Simulation summary

* spinel ZnGa2O4 (No. 227): r2SCAN+rVV10 bulk elastic modulus 202 GPa [measured: bulk modulus = 233 GPa (spinel)]
* Sc5AsSe5 (No. 12): r²SCAN bulk elastic modulus 75 GPa
* Sc3Ni2Al4 (No. 174): r²SCAN bulk elastic modulus 106 GPa
* NaAgO (I4/mmm): r2SCAN+rVV10 bulk elastic modulus 53 GPa
* BiSc4Te3 (R3m): r2SCAN+rVV10 bulk elastic modulus 68 GPa
* Pr3SbTe2 (No. 71): r2SCAN+rVV10 bulk elastic modulus 62 GPa
* CaNiGe2 (No. 63): r²SCAN bulk elastic modulus 85 GPa
* Pb2CoWO6 (C2/m): r2SCAN+U bulk elastic modulus 149 GPa